At the r²SCAN level, Ti3SiO (space group Cmcm) shows a shear modulus of 101 GPa and a Young's modulus of 256 GPa.

According to r²SCAN, Y3GaO (yttrium gallium oxide) (space group Cmcm, no. 63) has a shear modulus of 57 GPa and a Young's modulus of 140 GPa.

According to r²SCAN, Rh2Ru3FeTi2B2 (space group P2/m, no. 10) has a shear modulus of 129 GPa and a Young's modulus of 331 GPa.

At the r²SCAN level, LiCo5Al6 intermetallic (space group P-3m1, no. 164) shows a shear modulus of 124 GPa and a Young's modulus of 298 GPa.

At the r²SCAN level, ScGaO3 (scandium gallium oxide) (space group Pnma, no. 62) shows a shear modulus of 94 GPa and a Young's modulus of 245 GPa.

At the r2SCAN+rVV10 level, YAgIn2 intermetallic (space group I4/mmm, no. 139) shows a shear modulus of 39 GPa and a Young's modulus of 98 GPa.

According to r2SCAN+U, Li5Ni3Sn2O10 (lithium nickel tin oxide) (space group P1, no. 1) has a shear modulus of 74 GPa and a Young's modulus of 186 GPa.

According to GGA-PBEsol, Ta4Mo3Ir intermetallic (space group Im-3m, no. 229) has a shear modulus of 113 GPa and a Young's modulus of 297 GPa.

According to r2SCAN+rVV10, CuGa5Se8 (copper gallium selenide) (space group P-42m, no. 111) has a shear modulus of 28 GPa and a Young's modulus of 71 GPa.

According to r²SCAN, Cs2AgNbS4 (cesium silver niobium sulfide) (space group Fddd, no. 70) has a shear modulus of 8 GPa and a Young's modulus of 20 GPa.

At the r²SCAN level, Sc2Zn3Ge (scandium zinc germanide) (space group Pmc2_1, no. 26) shows a shear modulus of 68 GPa and a Young's modulus of 163 GPa.

At the r²SCAN level, CoPtBe2 (space group Fm-3m) shows a shear modulus of 119 GPa and a Young's modulus of 294 GPa.

According to r2SCAN+rVV10, La4Si3 (space group I-43d) has a shear modulus of 32 GPa and a Young's modulus of 80 GPa.

According to r2SCAN+rVV10, MgSb4Se7 (space group C2/m) has a shear modulus of 19 GPa and a Young's modulus of 47 GPa.

According to r²SCAN, monoclinic Co4Al13 (space group C2/m) has a shear modulus of 74 GPa and a Young's modulus of 186 GPa.

According to r²SCAN, Co4Al intermetallic (space group I4/m, no. 87) has a shear modulus of 71 GPa and a Young's modulus of 188 GPa.

According to r²SCAN, MgTi35 intermetallic (space group P-6m2, no. 187) has a shear modulus of 51 GPa and a Young's modulus of 133 GPa.

At the r2SCAN+rVV10 level, Hf4Ni15Al (space group P4/mmm) shows a shear modulus of 102 GPa and a Young's modulus of 263 GPa.

At the r²SCAN level, Cs2Te2 (space group Pbam) shows a shear modulus of 8 GPa and a Young's modulus of 20 GPa.

According to GGA-PBEsol, CaMgSb (space group P4/nmm) has a shear modulus of 20 GPa and a Young's modulus of 51 GPa.

At the r²SCAN level, SmIrIn2 intermetallic (space group Cmcm, no. 63) shows a shear modulus of 34 GPa and a Young's modulus of 91 GPa.

At the r²SCAN level, Co5Al6 intermetallic (space group P-3m1, no. 164) shows a shear modulus of 107 GPa and a Young's modulus of 261 GPa.

At the r²SCAN level, Zn2Mn2Nb2O9 (space group P-3c1) shows a shear modulus of 48 GPa and a Young's modulus of 132 GPa.

According to r²SCAN, Hg5In2S8 (space group I-4m2) has a shear modulus of 15 GPa and a Young's modulus of 41 GPa.

At the r²SCAN level, TiVC2 (titanium vanadium carbide) (space group R-3m, no. 166) shows a shear modulus of 217 GPa and a Young's modulus of 522 GPa.

According to r²SCAN, TmCu4Ge2 (thulium copper germanide) (space group P4_2/mnm, no. 136) has a shear modulus of 46 GPa and a Young's modulus of 123 GPa.

According to r2SCAN+rVV10, Na2NbI6 (sodium niobium iodide) (space group R-3, no. 148) has a shear modulus of 6 GPa and a Young's modulus of 16 GPa.

At the r2SCAN+rVV10 level, Er2MgTe4 (erbium magnesium telluride) (space group Fd-3m, no. 227) shows a shear modulus of 15 GPa and a Young's modulus of 41 GPa.

According to r²SCAN, Ac2ZnIn intermetallic (space group Fm-3m, no. 225) has a shear modulus of 21 GPa and a Young's modulus of 53 GPa.

At the r²SCAN level, NbRh (space group P4/mmm) shows a shear modulus of 81 GPa and a Young's modulus of 218 GPa.

At the r²SCAN level, anti-Ruddlesden-Popper Sr4P2O (space group I4/mmm) shows a shear modulus of 37 GPa and a Young's modulus of 90 GPa.

According to r²SCAN, HfTi2Mn (space group Immm) has a shear modulus of 74 GPa and a Young's modulus of 188 GPa.